First-principles data

* monoclinic ordered In₀.₅Ga₀.₅AlO₃ (C2/c): r²SCAN shifted to the HSE06 gap static index of refraction (electronic only) 1.78, electronic dielectric constant 3.18, refractive index at 589 nm 1.81, long-wavelength Δn 0.078, birefringence (λ = 589 nm) 0.075, reciprocal dispersive power 35
* La$_{3}$In$_{4}$Al$_{2}$ (C2/m): r2SCAN ⟨q$_{Bader}$⟩(La) 1.28 e, ⟨q$_{Bader}$⟩(In) -0.99 e, ⟨q$_{Bader}$⟩(Al) 0.07 e
* Sr3PdAs2 (Pnma): r²SCAN+rVV10 m$_{e}$* 0.45 m_e
* CoAlAm$_{3}$S$_{7}$ (P6$_{3}$): r2SCAN atomic volume 21.4 Å^3/atom